Calculated properties

Ru2PtAl3, slab model of the (101) surface, about 11 Å thick ({310} on the underlying cubic axes), with Cu for the outermost Al
functional: GGA-PBEsol
mean distance to the closest neighbouring atom: 2.528 Å
vertical height h between the lowest and highest atoms: 10.16 Å
distance from a substituted site to the nearest host atom in the film: 2.497 Å

KSrBi (space group P6_3/mmc), (10-10) slab, 5.1 Å film
functional: r²SCAN
mean distance to the closest neighbouring atom: 3.408 Å
slab thickness between the outermost nuclei: 3.643 Å
shortest interatomic distance d_min: 3.280 Å

Ca2RhAl (space group R3m), (11-20) surface, 6.3 Å film
functional: r²SCAN
mean distance to the closest neighbouring atom: 2.681 Å
slab thickness between the outermost nuclei: 4.125 Å
shortest interatomic distance d_min: 2.309 Å

Ti4IrRh (space group P4/mmm), (110) slab, 8.6 Å film
functional: r²SCAN
mean distance to the closest neighbouring atom: 2.582 Å
slab thickness between the outermost nuclei: 6.568 Å
shortest interatomic distance d_min: 2.561 Å

Y2C (space group P-3m1), (11-20) slab, 5.3 Å film
functional: r²SCAN
mean distance to the closest neighbouring atom: 2.315 Å
slab thickness between the outermost nuclei: 3.490 Å
shortest interatomic distance d_min: 2.272 Å

Na2Li2IrO4 (space group C2/m), (001) slab, 18.0 Å film
functional: r²SCAN
mean distance to the closest neighbouring atom: 2.006 Å
slab thickness between the outermost nuclei: 16.32 Å
shortest interatomic distance d_min: 1.824 Å

wurtzite-stannite Ag2ZnGeS4, (010) slab, 13.9 Å film
functional: HSE06
mean distance to the closest neighbouring atom: 2.308 Å
slab thickness between the outermost nuclei: 11.95 Å
shortest interatomic distance d_min: 2.221 Å

Pd6Cu2Ge (space group C2/m), (100) surface, 8.0 Å film
functional: r²SCAN
mean distance to the closest neighbouring atom: 2.511 Å
slab thickness between the outermost nuclei: 6.711 Å
shortest interatomic distance d_min: 2.446 Å

B2 LiTl, (110) slab, 7.2 Å film
functional: r²SCAN
mean distance to the closest neighbouring atom: 2.967 Å
slab thickness between the outermost nuclei: 5.015 Å
shortest interatomic distance d_min: 2.942 Å

Ti4CoAl3 (space group Cm), (010) slab, 7.5 Å film
functional: r²SCAN
mean distance to the closest neighbouring atom: 2.531 Å
slab thickness between the outermost nuclei: 6.311 Å
shortest interatomic distance d_min: 2.281 Å

CoCu3Al4 (space group P4/mmm), (110) surface, 8.2 Å film
functional: r²SCAN
mean distance to the closest neighbouring atom: 2.503 Å
slab thickness between the outermost nuclei: 6.332 Å
shortest interatomic distance d_min: 2.431 Å

Mn5Ga6 (space group Immm), (001) slab, 17.7 Å film
functional: r²SCAN
mean distance to the closest neighbouring atom: 2.598 Å
slab thickness between the outermost nuclei: 17.11 Å
shortest interatomic distance d_min: 2.554 Å

AuSn5P4 (space group I4/mmm), (100) slab, 7.8 Å film
functional: r²SCAN
mean distance to the closest neighbouring atom: 2.656 Å
slab thickness between the outermost nuclei: 6.267 Å
shortest interatomic distance d_min: 2.619 Å

TaCuZn2 (space group P4mm), (110) surface, 5.9 Å film
functional: r²SCAN
mean distance to the closest neighbouring atom: 2.566 Å
slab thickness between the outermost nuclei: 4.274 Å
shortest interatomic distance d_min: 2.481 Å

RhPd (space group P-3m1), (10-11) slab, 9.1 Å film
functional: r²SCAN
mean distance to the closest neighbouring atom: 2.624 Å
slab thickness between the outermost nuclei: 8.850 Å
shortest interatomic distance d_min: 2.571 Å

Ba4Au3 (space group R-3m), (0001) slab, 9.1 Å film
functional: r²SCAN
mean distance to the closest neighbouring atom: 3.393 Å
slab thickness between the outermost nuclei: 6.961 Å
shortest interatomic distance d_min: 3.359 Å

BeZn3S4 (space group I-42m), (100) slab, 10.5 Å film
functional: HSE06
mean distance to the closest neighbouring atom: 2.156 Å
slab thickness between the outermost nuclei: 10.90 Å
shortest interatomic distance d_min: 2.010 Å

La2ZnIn (space group P4/mmm), (110) slab, 13.3 Å film
functional: r²SCAN
mean distance to the closest neighbouring atom: 3.251 Å
slab thickness between the outermost nuclei: 10.90 Å
shortest interatomic distance d_min: 3.166 Å

Ti3FeIr2 (space group P4/mmm), (110) slab, 8.2 Å film
functional: r²SCAN
remark: doubtful
mean distance to the closest neighbouring atom: 2.566 Å
slab thickness between the outermost nuclei: 6.888 Å
shortest interatomic distance d_min: 2.491 Å

VIr2 (space group I4_1/amd), (101) slab, 11.2 Å film
functional: GGA-PBEsol
mean distance to the closest neighbouring atom: 2.549 Å
slab thickness between the outermost nuclei: 10.25 Å
shortest interatomic distance d_min: 2.427 Å

TiTaC2 (space group P-3m1), (10-10) slab, 3.6 Å film
functional: r²SCAN
mean distance to the closest neighbouring atom: 2.054 Å
slab thickness between the outermost nuclei: 2.346 Å
shortest interatomic distance d_min: 2.025 Å

Sc4ZrNi5 (space group P4/mmm), (101) surface, 12.2 Å film
functional: r²SCAN
mean distance to the closest neighbouring atom: 2.610 Å
slab thickness between the outermost nuclei: 11.33 Å
shortest interatomic distance d_min: 2.515 Å

Ba2Sn3O8 (space group C2/m), (110) surface, 11.4 Å film
functional: HSE06
mean distance to the closest neighbouring atom: 2.108 Å
slab thickness between the outermost nuclei: 9.485 Å
shortest interatomic distance d_min: 1.928 Å

Pd2Te3 (space group R-3c), (10-11) slab, 8.6 Å film
functional: GGA-PBEsol
mean distance to the closest neighbouring atom: 2.599 Å
slab thickness between the outermost nuclei: 6.893 Å
shortest interatomic distance d_min: 2.559 Å